DFT results

crystal & symmetry & functional & remark & enthalpy of mixing ΔH_mix from the Pm end members Ti2S3Se and Ti2S3Te [meV per atom] \\
\hline
Ti4S6TeSe & Cm & optB88-vdW & doubtful: it includes the strain energy of another functional's geometry & 2.797 \\